{"compound": "RuAl", "space_group": "Pm-3m", "system": "randomly placed W atoms on Al sites, 6.1 per 100 lattice sites, or 12% of the Al sites, atoms at rest, averaged over directions", "method": "r2SCAN + Kubo-Greenwood on PBEsol geometries", "residual resistivity [μΩ cm]": 31.7, "residual resistivity per defect concentration [μΩ cm per % of sites]": 5.2}
{"compound": "zircon-type ZrSiO4", "system": "zirconium vacancy (VZr), net magnetization 1 μB (q = -1), 0 μB (q = -2)", "method": "HISS", "remark": "one charge is never the lowest (negative U); such values missed their lab check", "emission width at 0 K (electron capture at charge -1) [eV]": 0.70}